Calculations on Zr2AsN [P63/mmc] with DFT (PBEsol) yield a lowest principal resistivity ρ_min at room temperature (phonon scattering only) of 16.55 μΩ·cm, a ρ_max/ρ_min over crystal directions of 1.23, a phonon-limited electrical resistivity at 77 K from the Ziman formula of 1.62 μΩ·cm, a phonon-limited temperature coefficient of resistivity α (300 K) of 0.42 % per K, a Drude transport lifetime τ_tr at room temperature of 25.9 fs and a DFT-PBEsol intraband plasma frequency of 3.27 eV.
With r2SCAN+rVV10, we obtain for InGaSe2 [P63mc, hexagonal] an E_form of -0.64 eV atom⁻¹.
Calculations on orthorhombic perovskite CaHfO3 with r2SCAN meta-GGA yield a net spin moment of 0.00 μ_B/atom.
With r2SCAN meta-GGA, we obtain for La2CoMnO6 [C2/m, monoclinic] a mass density of 6.94 g/cm3, a decomposition energy ΔE_d (compound minus competing phases) of -22 meV atom⁻¹ and an atomization energy per atom of 6.11 eV atom⁻¹.
Calculations on LuTi2O5Br [Cm, monoclinic] with r2SCAN meta-GGA yield a net spin moment of 0.00 μ_B/atom.
With r2SCAN meta-GGA, we obtain for SrMgSbAs [P4/nmm, tetragonal] a volume of 27.3 Å³ per atom.
With r2SCAN meta-GGA, we obtain for LiGeAsTe [Pca21] an E_form of -0.43 eV atom⁻¹.
With r2SCAN meta-GGA, we obtain for KNa2Au3Sb2 [R-3m, rhombohedral] a net spin moment of 0.00 μ_B/atom.
Calculations on TlSbS2 [P21/m] with DFT (PBE) yield an electron effective mass of 0.28 mₑ.
With HSE06 hybrid DFT, we obtain for YIO4 [Pc] a calculated energy gap of 3.90 eV.
With r2SCAN+rVV10, we obtain for K4Li3Be3(BF4)F12 [P3] (remark: without LO-TO splitting) an ω_max(Γ) of 1135 cm^-1.
Calculations on RbTeO3 [Fm-3m, cubic] with HSE06 hybrid DFT yield a net spin moment of 0.00 μ_B/atom.